HgSnCO [R3m] by r2SCANh -> calculated energy band gap 0.25 eV
rhombohedral ordered AlAs0.5Sb0.5 [R3m], (11-20) slab, 8.5-Å-thick slab by PBE0@PBE -> calculated energy band gap 2.14 eV